Simulation summary

When Pr3Cu4Sn4 (Immm, No. 71) is calculated with r²SCAN, the wavelength (dip in reflectance) is 650 nm and the reflectance (dip in reflectance) is 47 %. We ran r²SCAN on HfZr2NiAu2Al3 (Amm2, No. 38) and found that its wavelength (dip in reflectance) is 520 nm and its reflectance (dip in reflectance) is 49 %. We ran r²SCAN on CaAuZn (Imm2) and found that its wavelength (dip in reflectance) is 610 nm and its reflectance (dip in reflectance) is 60 %. When Ca2MgSn (Fm-3m, No. 225) is calculated with r²SCAN, the wavelength (dip in reflectance) is 720 nm and the reflectance (dip in reflectance) is 46 %. When MgZnGa (P-6m2, No. 187) is calculated with r²SCAN, the wavelength (dip in reflectance) is 460 nm and the reflectance (dip in reflectance) is 60 %. When RhZnGa2 (Cmcm, No. 63) is calculated with r²SCAN, the wavelength (dip in reflectance) is 510 nm and the reflectance (dip in reflectance) is 44 %. When MnNiRhIn (F-43m, No. 216) is calculated with r²SCAN, the wavelength (dip in reflectance) is 410 nm and the reflectance (dip in reflectance) is 36 %. We ran r²SCAN on L12 Co3Al and found that its wavelength (dip in reflectance) is 540 nm and its reflectance (dip in reflectance) is 48 %. When CuPd2S4 (Fd-3m, No. 227) is calculated with r²SCAN, the wavelength (dip in reflectance) is 420 nm and the reflectance (dip in reflectance) is 45 %. When LaZn2Ga2 (P4/nmm, No. 129) is calculated with r²SCAN, the wavelength (dip in reflectance) is 470 nm and the reflectance (dip in reflectance) is 54 %. When Y4CuTe2Se (P2/m, No. 10) is calculated with r2SCAN+rVV10, the wavelength (dip in reflectance) is 530 nm and the reflectance (dip in reflectance) is 24 %. When Ca2PtIn (Amm2, No. 38) is calculated with r²SCAN, the wavelength (dip in reflectance) is 610 nm and the reflectance (dip in reflectance) is 44 %. When ZnInP (R-3m) is calculated with r²SCAN, the wavelength (dip in reflectance) is 410 nm and the reflectance (dip in reflectance) is 52 %. When CaPd4Ag2 (I4/mmm, No. 139) is calculated with r²SCAN, the wavelength (dip in reflectance) is 460 nm and the reflectance (dip in reflectance) is 44 %. When Mg3Ag4Zn4 (I4/mmm) is calculated with r²SCAN, the wavelength (dip in reflectance) is 640 nm and the reflectance (dip in reflectance) is 67 %. When ZnGa (C2/m, No. 12) is calculated with r²SCAN, the wavelength (dip in reflectance) is 700 nm and the reflectance (dip in reflectance) is 78 %. We ran r²SCAN on Sc4NiRh2Ag (R-3m) and found that its wavelength (dip in reflectance) is 510 nm and its reflectance (dip in reflectance) is 29 %. When Ni2AuSn4 (R-3m, No. 166) is calculated with r²SCAN, the wavelength (dip in reflectance) is 590 nm and the reflectance (dip in reflectance) is 58 %. We ran r²SCAN on Mg3PdAg2 (P4/mmm, No. 123) and found that its wavelength (dip in reflectance) is 490 nm and its reflectance (dip in reflectance) is 67 %. When V6MnSi (Pm-3, No. 200) is calculated with r²SCAN, the wavelength (dip in reflectance) is 420 nm and the reflectance (dip in reflectance) is 55 %. We ran r²SCAN on GdAg6O8Cl (Fm-3m, No. 225) and found that its wavelength (dip in reflectance) is 630 nm and its reflectance (dip in reflectance) is 16 %. When Sc4RhInGa2 (R-3m, No. 166) is calculated with r²SCAN, the wavelength (dip in reflectance) is 560 nm and the reflectance (dip in reflectance) is 45 %. We ran r²SCAN on SrZnSi (P-6m2, No. 187) and found that its wavelength (dip in reflectance) is 460 nm and its reflectance (dip in reflectance) is 25 %. We ran r²SCAN on MgRuGa (I4mm, No. 107) and found that its wavelength (dip in reflectance) is 620 nm and its reflectance (dip in reflectance) is 41 %. We ran r²SCAN on Mg9ZnIn2 (P4/mmm, No. 123) and found that its wavelength (dip in reflectance) is 530 nm and its reflectance (dip in reflectance) is 81 %. We ran r²SCAN on WPt4Cu (C2/m, No. 12) and found that its wavelength (dip in reflectance) is 500 nm and its reflectance (dip in reflectance) is 59 %. We ran r²SCAN on Ti4AuSnN2 (P-6m2, No. 187) and found that its wavelength (dip in reflectance) is 680 nm and its reflectance (dip in reflectance) is 51 %. When NbCoGa5 (P4/mmm, No. 123) is calculated with r²SCAN, the wavelength (dip in reflectance) is 400 nm and the reflectance (dip in reflectance) is 42 %. We ran r²SCAN on Zr5Al3C (P63/mcm) and found that its wavelength (dip in reflectance) is 550 nm and its reflectance (dip in reflectance) is 50 %. When YMg6Ni6 (Immm) is calculated with r²SCAN, the wavelength (dip in reflectance) is 490 nm and the reflectance (dip in reflectance) is 46 %. We ran r²SCAN on AcPd4Cd (F-43m, No. 216) and found that its wavelength (dip in reflectance) is 700 nm and its reflectance (dip in reflectance) is 51 %. When Ti2Zn2GaAl (P-6m2) is calculated with r²SCAN, the wavelength (dip in reflectance) is 480 nm and the reflectance (dip in reflectance) is 39 %.